r2SCAN predicts that ZrCoGe (space group Pnma, #62) has a calculated density of 7.90 g/cm³, a ΔE vs. competing phases of -54 meV atom⁻¹, a cohesive energy per atom of 5.44 eV atom⁻¹ and an electronic DOS g(EF) of 0.64 per eV per atom.

HSE06 gives BiScSe3 (space group P21/m, #11) a calculated Eg^dir of 1.90 eV.

r2SCAN gives Ti6Ni2N (space group C2/m, #12) a r²SCAN adsorption energy of H of -1.14 eV.

G0W0 from r2SCAN gives Li2CdCl4 (space group Imma, #74) a calculated G₀W₀ quasiparticle band gap of 6.55 eV.

r2SCAN gives Be15InSn16P32 (space group P-4, #81) a mean atomic volume of 20 Å3/atom.

r2SCAN gives ZrTi (space group Pmma, #51) (remark: the magnetic order is undecided) a maximum local magnetic moment of 0.60 μ_B, a μ_0M_s of 0.00 T, an unsigned degree of spin polarisation at EF of 0.00 % and a lowest energy among non-FM spin configurations, referenced to FM of -5 meV per magnetic atom.

r2SCAN predicts that Cu2HfGe (space group P63/mmc) has a mean atomic volume of 15 Å3/atom.

r2SCAN gives the (10-14) face of Sr2ZrSn(BO3)4 (space group R-3, #148) a surface formation energy of 0.8 J m⁻².

r2SCAN+rVV10 gives BiCuSe2 (space group Pnma) a ΔEf of -0.3 eV atom⁻¹. When BiCuSe2 (phase not stated) is measured, the formation enthalpy is -105.9 kJ/mol (298 K, EMF).

r2SCAN predicts that the (1 0 1) face of L10 FePt has a surface formation energy of 1.9 J m⁻².

r2SCAN predicts that MnZn8 (space group I4/mmm, #139) has a bulk modulus B of 91 GPa.

HSE06 predicts that KC3O4N3 (space group C2/c, #15) has a calculated band-gap energy of 4.3 eV.